DFT results

1. orthorhombic ScSnS$_{2}$Br in Pnma: the study of doping limits (r²SCAN+rVV10, against HSE06's band edges) n-type doping limit below the conduction-band bottom 0.61 eV
2. kesterite Cu$_{2}$MgSnSe$_{4}$: the study of doping limits (r²SCAN, against HSE06's band edges) n-type doping limit below the conduction-band bottom 0.26 eV, p-type doping limit above the valence-band top 0.24 eV
3. monoclinic Sn$_{4}$B$_{2}$O$_{11}$ in P2/c: the study of doping limits (r²SCAN, against HSE06's band edges) n-type doping limit below the conduction-band bottom -1.42 eV
4. orthorhombic Cs$_{2}$PtTe$_{2}$ in Immm: the study of doping limits (r²SCAN+rVV10, against HSE06's band edges) n-type doping limit below the conduction-band bottom 0.08 eV
5. B4As3P in Pmc21: the study of doping limits (r²SCAN, against HSE06's band edges) n-type doping limit below the conduction-band bottom -0.09 eV, p-type doping limit above the valence-band top -1.05 eV
6. monoclinic HgZn$_{2}$Se$_{3}$ in Cc: the study of doping limits (r²SCAN+rVV10, against HSE06's band edges) n-type doping limit below the conduction-band bottom -0.10 eV, p-type doping limit above the valence-band top -0.30 eV
7. Cs3NbTe4 in Pnma: the study of doping limits (r²SCAN, against HSE06's band edges) n-type doping limit below the conduction-band bottom -0.37 eV
8. β-CuAlO$_{2}$: the study of doping limits (r²SCAN, against HSE06's band edges) n-type doping limit below the conduction-band bottom 1.17 eV, p-type doping limit above the valence-band top -0.15 eV
9. monoclinic Cd$_{2}$Sn$_{2}$Sb$_{3}$As in C2: the study of doping limits (r²SCAN+rVV10, against HSE06's band edges) n-type doping limit below the conduction-band bottom -0.50 eV, p-type doping limit above the valence-band top -0.15 eV
10. tetragonal Be$_{2}$GeSiAs$_{4}$ in I-4: the study of doping limits (r²SCAN, against HSE06's band edges) n-type doping limit below the conduction-band bottom -0.02 eV, p-type doping limit above the valence-band top -0.40 eV
11. tetragonal InS in I4/mmm: the study of doping limits (r²SCAN, against HSE06's band edges) n-type doping limit below the conduction-band bottom -0.47 eV, p-type doping limit above the valence-band top 0.18 eV, lower doping limit -0.47 eV
12. triclinic AgAu$_{6}$Sc$_{7}$O$_{14}$ in P-1: the study of doping limits (r²SCAN, against HSE06's band edges) n-type doping limit below the conduction-band bottom 1.94 eV, p-type doping limit above the valence-band top -1.36 eV
13. monoclinic CuGa$_{2}$O$_{2}$(PO$_{4}$) in C2: the study of doping limits (r²SCAN, against HSE06's band edges) n-type doping limit below the conduction-band bottom 2.11 eV, p-type doping limit above the valence-band top -0.36 eV
14. Ba2SnSiAs4 in C2/c: the study of doping limits (r²SCAN, against HSE06's band edges) n-type doping limit below the conduction-band bottom 0.36 eV
15. ternary skutterudite Rh2Ge3Se3 in R-3: the study of doping limits (r²SCAN, against HSE06's band edges) n-type doping limit below the conduction-band bottom 0.27 eV, p-type doping limit above the valence-band top -1.00 eV
16. rhombohedral HgCdSeS in R3m: the study of doping limits (r²SCAN+rVV10, against HSE06's band edges) n-type doping limit below the conduction-band bottom -0.60 eV, p-type doping limit above the valence-band top -0.29 eV, higher doping limit -0.29 eV
17. Sn3Ge19Si4 in P1: the study of doping limits (r²SCAN+rVV10, against HSE06's band edges) n-type doping limit below the conduction-band bottom -0.09 eV
18. triclinic SnSi$_{9}$ in P-1: the study of doping limits (r²SCAN+rVV10, against HSE06's band edges) n-type doping limit below the conduction-band bottom -0.93 eV, p-type doping limit above the valence-band top -1.33 eV
19. rhombohedral ZnInAsSe in R3m: the study of doping limits (r²SCAN+rVV10, against HSE06's band edges) n-type doping limit below the conduction-band bottom -0.04 eV
20. Al2Zn4AgLiO8 in Pc, monoclinic: the study of doping limits (r²SCAN, against HSE06's band edges) n-type doping limit below the conduction-band bottom 1.04 eV, p-type doping limit above the valence-band top 1.57 eV, lower doping limit 1.04 eV
21. tetragonal K$_{2}$HgGeSe$_{4}$ in I-42m: the study of doping limits (r²SCAN+rVV10, against HSE06's band edges) n-type doping limit below the conduction-band bottom 0.49 eV
22. CdAsP in I212121: the study of doping limits (r²SCAN, against HSE06's band edges) n-type doping limit below the conduction-band bottom -0.38 eV, p-type doping limit above the valence-band top 0.00 eV
23. tetragonal Mg$_{24}$HgZn$_{7}$O$_{32}$ in P4/mmm: the study of doping limits (r²SCAN, against HSE06's band edges) n-type doping limit below the conduction-band bottom 2.45 eV, p-type doping limit above the valence-band top -0.26 eV
24. orthorhombic Hf(CN$_{2}$)$_{2}$ in Pbcn: the study of doping limits (r²SCAN, against HSE06's band edges) n-type doping limit below the conduction-band bottom 0.38 eV
25. tetragonal GaN in P4$_{2}$/mnm: the study of doping limits (r²SCAN, against HSE06's band edges) n-type doping limit below the conduction-band bottom -1.21 eV, p-type doping limit above the valence-band top 0.28 eV
26. B2AsP in P-4m2: the study of doping limits (r²SCAN, against HSE06's band edges) n-type doping limit below the conduction-band bottom -0.33 eV, p-type doping limit above the valence-band top -1.02 eV
27. triclinic La$_{10}$Bi$_{8}$O$_{27}$ in P1: the study of doping limits (r²SCAN, against HSE06's band edges) n-type doping limit below the conduction-band bottom 0.83 eV, p-type doping limit above the valence-band top 1.10 eV
28. orthorhombic RuOsSi$_{4}$ in Cmce: the study of doping limits (r²SCAN, against HSE06's band edges) n-type doping limit below the conduction-band bottom 0.11 eV, p-type doping limit above the valence-band top -0.58 eV
29. rhombohedral ZnPtO$_{3}$ in R-3: the study of doping limits (r²SCAN, against HSE06's band edges) n-type doping limit below the conduction-band bottom 1.37 eV, p-type doping limit above the valence-band top 0.56 eV
30. monoclinic KSmP$_{2}$S$_{6}$ in P2$_{1}$: the study of doping limits (r²SCAN, against HSE06's band edges) n-type doping limit below the conduction-band bottom 1.04 eV, p-type doping limit above the valence-band top 0.54 eV
31. RbInTe2 in I4/mcm: the study of doping limits (r²SCAN, against HSE06's band edges) n-type doping limit below the conduction-band bottom -0.11 eV
32. cubic Mg$_{2}$Si in Fm-3m: the study of doping limits (r²SCAN, against HSE06's band edges) n-type doping limit below the conduction-band bottom -0.67 eV, p-type doping limit above the valence-band top -0.31 eV, lower doping limit -0.67 eV